Computed values

## Al [R-3m]
DFT-PBEsol results
lowest zone-centre optic mode frequency (negative when imaginary): -53.73 1/cm

## L10 NbIr, +0.8% equibiaxial strain in (110)
N12 results
lowest zone-centre optic mode frequency (negative when imaginary): 142.2 1/cm